{"compound": "cubic MgO", "space_group": "Fm-3m", "system": "Cl at an interstitial site (Cl_i)", "method": "DD-RSH-CAM", "remark": "the guest may have taken a host atom's site", "minimum Cl–Mg interatomic distance in charge state +1 [Å]": 2.32}